DFT results

r2SCAN+rVV10 predicts that MnFe2Pt2Pd5 (P4mm) (on the lattice of MnFe2Pt2Ni5) has a density of electronic states g(E) within roughly 0.2 eV on either side of the Fermi level of 0.697 states/eV per atom, a DOS spin polarization near E_F of -25.84 % and a maximum spin magnetic moment on a single atom of 3.697 μ_B. AM05 predicts that cubic Ta₆IrRh (#200) has a density of electronic states g(E) within roughly 0.2 eV on either side of the Fermi level of 0.456 states/eV per atom. WC predicts that monoclinic Ag₄AuIn₃ (#10) (constrained to the Ag₄CuIn₃ lattice) has a density of electronic states g(E) within roughly 0.2 eV on either side of the Fermi level of 0.244 states/eV per atom. SCAN predicts that tetragonal V₅IrSi₂ (#115) has a density of electronic states g(E) within roughly 0.2 eV on either side of the Fermi level of 0.620 states/eV per atom.